DFT results

| compound | space group | functional | result |
|---|---|---|---|
| LiCuMoO4 (lithium copper molybdenum oxide) | I-4 | HSE | calculated energy band gap 2.9 eV |
| LaZnGeO | P4/nmm | a learned potential, harmonic, on a structure that the potential relaxed and DFT didn't | lowest Γ-point optical phonon frequency from a machine-learned potential (negative if imaginary) 65 cm⁻¹; highest Γ-point phonon frequency without LO-TO splitting (machine-learning potential) 459 cm⁻¹; lowest cell-doubling zone-boundary phonon frequency (MLIP, imaginary modes shown as negative) 38 cm⁻¹; highest phonon frequency from a machine-learned interatomic potential 535 cm⁻¹ |
| Pb4MgIn2O8 (lead magnesium indium oxide) | P-1 | r²SCAN | formation energy -1.5 eV atom⁻¹ |
| LaBeN2 | Immm | r²SCAN | crystal density 5.54 g/cc; density of states at the Fermi energy 0.09 per eV per atom |